H-terminated Ge(110) (one H per top Ge) with 4.4 O per nm² adsorbed, 1.36 nm² cell by r²SCAN+rVV10 (remark: this method missed its lab check on level shifts) → E_VBM − E_vac for the upper half of the slab -5.22 eV, E_LUMO − E_vac for the upper half of the slab -4.19 eV
Si-Br cleavage reaction between the OH⁻ anion and halogen-etched silicon in aqueous media (cluster model: Si(SiH3)3-Br), 2 further explicit waters, etchant at 1 mol/L, direct path with no adduct by PBE0-D3(BJ)/SMD//B3LYP-D4 (remark: this method missed its lab check; the change with temperature is unreliable; rough, as its top isn't a saddle) → log₁₀(k_TST/s⁻¹) per bond (80 °C, [etchant] = 1 M) 5.5
reaction SiH(CH3)3 + H2O → Si(OH)(CH3)3 + H2 in aqueous solution, undissociated molecules at 1 mol/L in pure water, no explicit solvent by LC-ωPBE-D3(BJ)/SMD//B3LYP-D4 (remark: checked against only a few measurements) → Gibbs free energy change for the reaction at 25 °C -74.2 kJ/mol
non-crystalline In-Zn oxide of metal composition In:Zn = 5:1, O atom (bonded to 4 In at 2.12 to 2.35 Å), defect-free, quenched sample 7 by HSE06 on r²SCAN geometries (remark: such values missed their lab check; a learned potential made the glass) → C_Q(¹⁷O) 2.13 MHz
orthorhombic hafnium oxide (#29), pair made of a strontium substitutional on hafnium and hydrogen at an interstitial site, charge -1, C1 symmetry, local vibrational mode: the highest of 3, mainly a stretch of O-H by r²SCAN (remark: the structure may be metastable in r2SCAN) → 1D anharmonic fundamental frequency along this mode 3390 cm-1, first-overtone band position including anharmonicity 6572 cm-1, anharmonic v = 0 → 1 transition wavenumber on deuteration (H → D) 2506 cm-1, anharmonic H/D frequency ratio 1.352, (ν_anh − ν_harm)/ν_harm -5.5 %
product-side complex on the gas-phase ligand-exchange pathway from RuF5 + GeH4 to RuHF4 + GeH3F, quartet by PBE0-D3(BJ)//ωB97X-D3(BJ) (remark: not checked against measurements) → ΔH_298 with respect to the isolated reactants -191.7 kJ/mol
cubic ordered Ga0.875Al0.125As (#216), tantalum substitutional on gallium, an ordered alloy, on the 4a site with 4 As neighbours at a mean 2.46 Å by DD-RSH-CAM (remark: spin-orbit coupling matters here, and is left out; less sure for a partly filled d or f shell; a charge may not be stable) → (2+/+) defect level above the top of the valence band 0.21 eV, (2+/+) defect level below the bottom of the conduction band 1.50 eV
reaction Sc(Me-amd)3(g) + SiH3N(CH3)2(g) → ScSi(s) + CH3NCH2(g) + 3 C2H4(g) + 6 HCN(g) + 13/2 H2(g), Me-amd: N,N'-dimethylacetamidinate by rev-vdW-DF2 (remark: this method missed its lab check, putting depositions too far uphill) → electronic contribution to the reaction energy 15.93 eV, Gibbs free energy of reaction at 200 °C and 1 bar partial pressure of each gas 4.29 eV, Gibbs free energy of reaction at 300 °C and 1 bar partial pressure of each gas 2.25 eV, Gibbs free energy of reaction at 400 °C and 1 bar partial pressure of each gas 0.22 eV
F-43m ZnSe containing 6.9×10²⁰ cm⁻³ of Li_Zn defects (3.12% of Zn sites), periodic array of neutral dopants, at the undoped r2SCAN lattice, no spin-orbit coupling by r²SCAN (remark: not checked against measurements) → calculated intrinsic band gap of the host material 1.851 eV
Ge dangling bond back-bonded to two Ge and one O near the HfO2/Ge(001) interface, 0.4 Å into the Ge from interface 2, the lower (001) face of Ge against HfO2, total charge -1, reaction: Ge-H + H in a bond of the channel → bare Ge + H2 by r²SCAN (remark: one path at one site in one model; the bonds that change differ from those named; may include a change elsewhere in the stack; an end point may not be fully relaxed; the path dips below its start; the reactants have a lower arrangement; not checked against measurements) → activation energy of the forward reaction 0.57 eV
Al(CH3)2Cl adsorbed on Al/Cu-terminated η2-CuAl(001) (axes b < c < a) by rev-vdW-DF2 → adsorption-induced change in zero-point energy 0.02 eV, Bader net charge Q_ads -0.34 e, ΔΦ (after minus before adsorption) at one adsorbate per 1.23 nm² -0.04 eV, maximum harmonic vibrational wavenumber of the adsorbate 3014 cm-1
hafnon (hafnium silicate), antimony substitutional on hafnium, charge -2, spin 1/2, about D2d symmetry, nucleus: O with 1 Si at 1.65 Å and 2 Hf at 2.08 to 2.21 Å, 4.31 Å from the atom with the most spin, mean of 4 alike by r²SCAN on HSE06 geometries (remark: this charge is never the stable one; in a test radical the isotropic part was over 25% off the all-electron value) → ¹⁷O Fermi contact term -3.40 MHz, A_dip(¹⁷O) (A∥ = A_iso + 2A_dip) -0.34 MHz
Si2H6(ad) → SiH3SiH2(ad) + H(ad) on Co/Si-terminated CoSi(100) precovered with 8.5 × 10¹⁴ Cl atoms/cm², 1.17 nm² cell by optB88-vdW//rev-vdW-DF2 (remark: the same calculation in rev-vdW-DF2 missed its lab check on clean surfaces' barriers; the layer rearranges into a higher form than its reference, and a lower one may exist) → E_a,app (from the gas-phase reactant) 1.22 eV
wurtzite ZnO (P63mc), Mo on Zn's site, charge +3, 1 unpaired electron, no free-carrier scattering, 1e20 defects/cm³ by r²SCAN + T-matrix and Boltzmann transport (remark: this method missed its lab check on dopants that give free carriers; the defect's scattering is probably a little low; leaves out scattering by the defect's spin or reorientation; the longest shear waves are probably too slow) → avg. phonon-defect relaxation rate 1/τ_def (f = 0.5 THz) 0.17 ns⁻¹, avg. phonon-defect relaxation rate 1/τ_def (f = 1 THz) 4.1 ns⁻¹
4H-silicon carbide, pair made of a sulfur substitutional on carbon and nitrogen at an interstitial site, on the hexagonal site of C, net spin 1 μB at charge 0 and 0 μB at charge -1, in a metastable form at charge 0 by r²SCAN (remark: one charge is never the lowest (negative U); this method missed its lab check) → (0/-) defect level above the top of the valence band 1.19 eV, (0/-) defect level below the bottom of the conduction band 1.41 eV
amorphous oxide with a metal composition of In:Ga:Zn = 5:1:6, O atom (bonded to 2 In and 1 Ga; 3.75 Å from the defect) at an O vacancy with one H 3.3 Å away (charge -1; as H on metal; the missing O was bonded to 2 In and 2 Zn; the metals nearest to the vacant site are In at 1.6 Å, Zn at 1.8 Å, Zn at 2.0 Å, Zn at 2.3 Å and Zn at 3.6 Å) by LAK on r²SCAN geometries (remark: such values missed their lab check; a learned potential made the glass; it may ionize in a larger cell; metals trap two of the electrons, and in HSE06 such forms are almost never as stable as charge +1) → C_Q(¹⁷O) -5.36 MHz
rutile TiO2 (P42/mnm), Pd on Ti's site, net spin 1 μB at charge +1 and 0 μB at charge 0 by HISS (remark: the same atoms are lower as another defect; depends on the cell's size; such values missed their lab check) → effective vibrational energy ħΩ of the charge +1 state along the +1/0 configuration coordinate 34 meV, reorganisation energy λ for q = 0, starting at the q = +1 equilibrium geometry 1.17 eV, Huang–Rhys factor S for relaxation in charge state 0 from the geometry of charge state +1 30, effective vibrational energy ħΩ of the charge 0 state along the +1/0 configuration coordinate 34 meV, PL band width W(0 K) for electron capture by the +1 state 0.52 eV
amorphous oxide with a metal composition of In:Ga:Zn = 3:2:1, In atom (bonded to 4 O and 1 H; to 6 O without the defect; 1.87 Å from the defect) at interstitial H (charge -1; as H on metal; nearest metals Zn at 1.8 Å, In at 1.9 Å, Ga at 2.6 Å, Ga at 3.0 Å and In at 3.0 Å) by LAK on r²SCAN geometries (remark: such values missed their lab check, which had only other elements; a learned potential made the glass; usually not the lowest form at this charge) → C_Q(¹¹⁵In) 155 MHz
bare RuAl(110), ordered monolayer of the alcohol C8H18O (R-OH → RO* + ½ H2, R = octyl), 3.19 molecules per nm², 2 per cell by rev-vdW-DF2 (remark: this kind of calculation missed its lab check; r2SCAN+rVV10's magnetism here may be an artefact; such tilts were far too large) → tail tilt ⟨θ⟩ from the surface normal 58 deg
molybdenite (molybdenum disulfide) (#194), pair made of a chlorine substitutional on sulfur and hydrogen at an interstitial site, 2H polytype, at the measured lattice, charge -1, Cs symmetry by HSE06 → average H–Mo bond length (2 bonds of the defect H, 72-site supercell, single k-point) 1.812 Å
first intermediate in the aqueous cleavage of the Ga-O bond of Ga(OH)2(H2O)-OSn(OH)3 (a cluster model of an oxide of In, Ga, Zn or Sn, such as IGZO or ITO) by HF2⁻, 3 further explicit waters, etchant at 1 mol/L, a path on which the metal first binds the new group; at this point: with the bond whole and a new group other than water on the metal by B3LYP-D4/C-PCM → r(Ga–O_leaving) 1.972 Å, gallium–fluorine distance in the new bond 1.894 Å, ∠(new bond, bond to LG) 88 deg
product-side complex on the gas-phase ligand-exchange pathway from TaCl5 + GeH4 to TaHCl4 + GeH3Cl, singlet by PBE0-D3(BJ)//ωB97X-D3(BJ) (remark: not checked against measurements) → ΔH_298 with respect to the isolated reactants 33.7 kJ/mol
β-Si3N4(0001) surface with 6.0 NH2/nm² and 6.0 NH/nm², reaction Ta-N-H* + TaCl5 → Ta-N-TaCl4* + HCl (next cycle's ligand exchange; following N-H* + TaCl5 → N-TaCl4* + HCl and then N-TaCl4* + NH3 → N-TaCl3(NH2)* + HCl and then N-TaCl3(NH2)* + NH3 → N-TaCl2(NH2)2* + HCl and then N-TaCl2(NH2)2* + NH3 → N-TaCl(NH2)3* + HCl and then N-TaCl(NH2)3* + NH3 → N-Ta(NH2)4* + HCl; the grafted Ta is bonded to one NH of the surface), 1.50 nm² cell by r²SCAN+rVV10 → final length of the Ta-N bond formed in the reaction 1.93 Å
IrCp(CO)2 adsorbed on Ir(211) precovered with 1.6 (Cp) per nm², 1.82 nm² cell by rev-vdW-DF2 (remark: this method missed its lab check on clean surfaces; an adsorbate's ring lies on the surface, and has nearly left its metal; a pose with a barely broken bond is lower; an adsorbed state may be short-lived; it may split as it lands) → change in adsorption energy relative to the clean surface (positive = weaker binding) 0.30 eV